Computed values

HfCo4Ge6 [I-42m], (001) surface, 4.3 Å film by HSE06 → work function 5.02 eV
Mo2GaB [P63/mmc], (11-20) surface, 7.7 Å film by r²SCAN → work function 4.08 eV
CaNbB₄, (11-20)-oriented film, t ≈ 8 Å, outermost Ca atoms replaced with Mg by HISS → work function 4.47 eV
SrAu₂Al₂(100) surface [P4/nmm, No. 129], 4.4 Å thin film by PBEsol → work function 3.38 eV
La₅IrGa₂(010) surface [Pbam, No. 55], 6.0 Å thin film by r²SCAN → work function 2.60 eV
Mn₂Ge, (10-10)-oriented film, t ≈ 14 Å, outermost Mn atoms replaced with Ni by BLYP → work function 4.31 eV
Co5Ni2 [C2/m], (001) surface, 5.4 Å film by AM05 → work function 3.96 eV
SrPdNiAl₅(100) surface [Imm2, No. 44], 10.1 Å thin film by r2SCAN+rVV10 → work function 4.06 eV
AgCu(11-20) surface [R-3m, No. 166], 8.3 Å thin film by rMS-RPBEl → work function 4.06 eV
IrNi(10-10) surface [R-3m, No. 166], 4.6 Å thin film by vdW-DF → work function 4.73 eV
SrMg₆La₅, (001)-oriented film, approximately 8 Å thick, {110} in cubic notation by optB88-vdW → work function 2.79 eV
Mn₂FeB₂(101) surface [P4/mbm, No. 127], 7.7 Å thin film by HSE06 (remark: doubtful) → work function 4.21 eV
Ca2AlSi, (010) film, about 11 Å thick (on the ordered crystal's own axes), with Li for the outermost Ca by HISS → work function 3.99 eV
BaRh₂Si₂(010) surface [P2₁/c, No. 14], 13.3 Å thin film by r²SCAN → work function 3.42 eV
molybdenum sesquioxide, (10-11)-oriented film, t ≈ 10 Å, outermost O atoms replaced with S by BEEF-vdW → work function 5.79 eV
Pd₆Cu₂Ge(001) surface [C2/m, No. 12], 15.4 Å thin film by r2SCAN+SOC → work function 4.40 eV